Simulation summary

r2SCAN+U predicts that norrishite (K₀.₅Li₀.₅MnSi₂O₆) has an O 2p orbital occupancy per atom of 5.2 and a band center ε_2p − E_VBM of occupied O states of -4.30 eV. DFT (r2SCAN) gives Ca5Sn3Br in C2/m a Sn 5s orbital occupancy per atom of 1.7, a band center ε_5s − E_VBM of occupied Sn states of -6.90 eV, a Sn 5p orbital occupancy per atom of 4.0, a band center ε_5p − E_VBM of occupied Sn states of -1.46 eV, a Br 4p orbital occupancy per atom of 5.7 and a band center ε_4p − E_VBM of occupied Br states of -5.87 eV. r2SCAN+rVV10 predicts that TlNdP2S7 in P21/c has a Tl 6s orbital occupancy per atom of 2.0, a band center ε_6s − E_VBM of occupied Tl states of -3.66 eV, a Tl 6p orbital occupancy per atom of 0.8, a Nd 5d orbital occupancy per atom of 1.8, a P 3p orbital occupancy per atom of 2.8 and a S 3p orbital occupancy per atom of 4.5. DFT (r2SCAN) predicts that Y₂Ba₂Ge₄O₁₃ in C2/c has a Ba 5p orbital occupancy per atom of 5.9, a band center ε_5p − E_VBM of occupied Ba states of -10.04 eV, an Y 4d orbital occupancy per atom of 1.1, a band center ε_4d − E_VBM of occupied Y states of -2.37 eV, a Ge 4s orbital occupancy per atom of 0.5 and a band center ε_4s − E_VBM of occupied Ge states of -6.63 eV. r2SCAN+rVV10 predicts that ULaO₂I₂ in P4mm has a U 5f orbital occupancy per atom of 3.2, a band center ε_5f − E_VBM of occupied U states of -0.49 eV, an O 2p orbital occupancy per atom of 4.7, a band center ε_2p − E_VBM of occupied O states of -5.65 eV, an I 5p orbital occupancy per atom of 5.3 and a band center ε_5p − E_VBM of occupied I states of -4.36 eV. r2SCAN+rVV10 gives CaBr₂·6H₂O in P321 an O 2p orbital occupancy per atom of 5.0, a band center ε_2p − E_VBM of occupied O states of -4.57 eV, a H 1s orbital occupancy per atom of 0.4, a band center ε_1s − E_VBM of occupied H states of -7.30 eV, a Br 4p orbital occupancy per atom of 5.6 and a band center ε_4p − E_VBM of occupied Br states of -0.94 eV. DFT (r2SCAN) predicts that LaCu2SnN in Cmcm has a Sn 5s orbital occupancy per atom of 1.5, a mean energy of the filled tin 5s states measured from the Fermi level of -7.47 eV, a Sn 5p orbital occupancy per atom of 3.0, a mean energy of the filled tin 5p states measured from the Fermi level of -2.74 eV, a N 2p orbital occupancy per atom of 4.1 and a mean energy of the filled nitrogen 2p states measured from the Fermi level of -3.14 eV. DFT (r2SCAN) predicts that GaSc₃N in Pm3̄m has a N 2p orbital occupancy per atom of 4.2 and a mean energy of the filled nitrogen 2p states measured from the Fermi level of -4.65 eV. DFT (r2SCAN) predicts that Zn₂NiMg₈ in C2/m has a Ni 3d orbital occupancy per atom of 9.2, a mean energy of the filled nickel 3d states measured from the Fermi level of -1.53 eV, a Zn 3d orbital occupancy per atom of 10 and a mean energy of the filled zinc 3d states measured from the Fermi level of -7.54 eV. DFT (r2SCAN) predicts that Cu₂Gd₂O₂TeS in P4mm has a Gd 5d orbital occupancy per atom of 1.4, a band center ε_5d − E_VBM of occupied Gd states of -4.59 eV, a Gd 4f orbital occupancy per atom of 7.1, a band center ε_4f − E_VBM of occupied Gd states of -4.94 eV, a Cu 3d orbital occupancy per atom of 9.8 and a band center ε_3d − E_VBM of occupied Cu states of -2.53 eV. DFT (r2SCAN) predicts that ScNiSn in P-62m has a Sc 3d orbital occupancy per atom of 1.9, a mean energy of the filled scandium 3d states measured from the Fermi level of -2.17 eV, a Ni 3d orbital occupancy per atom of 8.9, a mean energy of the filled nickel 3d states measured from the Fermi level of -2.09 eV, a Sn 5s orbital occupancy per atom of 1.4 and a mean energy of the filled tin 5s states measured from the Fermi level of -8.20 eV. r2SCAN+rVV10 gives Y6Sb3PSe2 in C2/m an Y 4d orbital occupancy per atom of 2.0, a Sb 5s orbital occupancy per atom of 1.5, a mean energy of the filled antimony 5s states measured from the Fermi level of -9.71 eV, a Sb 5p orbital occupancy per atom of 3.9, a mean energy of the filled antimony 5p states measured from the Fermi level of -2.77 eV and a P 3p orbital occupancy per atom of 4.0. r2SCAN+rVV10 gives C₁₃H₁₉NO₃ in P2₁ a N 2p orbital occupancy per atom of 3.4 and a band center ε_2p − E_VBM of occupied N states of -3.84 eV. DFT (r2SCAN) gives AgCuSbS4 in Imma a Sb 5p orbital occupancy per atom of 2.4, a S 3p orbital occupancy per atom of 4.7 and a mean energy of the filled sulfur 3p states measured from the Fermi level of -3.47 eV. r2SCAN+rVV10 gives TiK₂SeS₂ in Cmcm a S 3p orbital occupancy per atom of 4.9 and a band center ε_3p − E_VBM of occupied S states of -2.30 eV. DFT (r2SCAN) gives Sr4RhAg3 in Pmm2 a Rh 4d orbital occupancy per atom of 9.0, a mean energy of the filled rhodium 4d states measured from the Fermi level of -1.26 eV, an Ag 4d orbital occupancy per atom of 9.9 and a mean energy of the filled silver 4d states measured from the Fermi level of -5.02 eV. DFT (r2SCAN) predicts that ordered Sr₀.₂₅Ca₀.₇₅F₂ in Pm3̄m has a F 2p orbital occupancy per atom of 5.8 and a band center ε_2p − E_VBM of occupied F states of -1.07 eV. DFT (r2SCAN) predicts that IrYbGe₃ in I4mm has an Yb 5d orbital occupancy per atom of 1.9, a mean energy of the filled ytterbium 5d states measured from the Fermi level of -4.37 eV, an Yb 4f orbital occupancy per atom of 13.7, a mean energy of the filled ytterbium 4f states measured from the Fermi level of -0.37 eV, an Ir 5d orbital occupancy per atom of 8.1 and a mean energy of the filled iridium 5d states measured from the Fermi level of -3.40 eV. DFT (r2SCAN) predicts that BaAu2Zn6 in P4/mmm has a Ba 5p orbital occupancy per atom of 6.0, a mean energy of the filled barium 5p states measured from the Fermi level of -13.37 eV, an Au 5d orbital occupancy per atom of 9.8, a mean energy of the filled gold 5d states measured from the Fermi level of -4.79 eV, a Zn 3d orbital occupancy per atom of 10 and a mean energy of the filled zinc 3d states measured from the Fermi level of -7.73 eV. DFT (r2SCAN) gives IrMgAs in P6̄2m an Ir 5d orbital occupancy per atom of 8.2, a mean energy of the filled iridium 5d states measured from the Fermi level of -3.27 eV, an As 4s orbital occupancy per atom of 1.7, a mean energy of the filled arsenic 4s states measured from the Fermi level of -12.63 eV, an As 4p orbital occupancy per atom of 4.1 and a mean energy of the filled arsenic 4p states measured from the Fermi level of -4.88 eV. DFT (r2SCAN) gives Ni9GaAl2 in P4/mmm a Ni 3d orbital occupancy per atom of 8.8, a mean energy of the filled nickel 3d states measured from the Fermi level of -2.04 eV, a Ga 4s orbital occupancy per atom of 1.3, a mean energy of the filled gallium 4s states measured from the Fermi level of -7.40 eV, a Ga 4p orbital occupancy per atom of 2.5 and a mean energy of the filled gallium 4p states measured from the Fermi level of -4.39 eV. DFT (r2SCAN) predicts that Ga₂Pt₄Ba₃ in C2/m has a Ga 4p orbital occupancy per atom of 2.4 and a mean energy of the filled gallium 4p states measured from the Fermi level of -2.97 eV. r2SCAN+rVV10 predicts that C₈H₆N₃NaO₂ in C2/c has a C 2p orbital occupancy per atom of 2.7, a band center ε_2p − E_VBM of occupied C states of -5.07 eV, an O 2p orbital occupancy per atom of 4.8, a band center ε_2p − E_VBM of occupied O states of -2.55 eV, a N 2p orbital occupancy per atom of 3.1 and a band center ε_2p − E_VBM of occupied N states of -4.43 eV. DFT (r2SCAN) predicts that AlSrF₆ in Fm3̄m has an Al 3p orbital occupancy per atom of 0.4, a mean energy of the filled aluminum 3p states measured from the Fermi level of -2.72 eV, a F 2p orbital occupancy per atom of 5.6 and a mean energy of the filled fluorine 2p states measured from the Fermi level of -1.51 eV.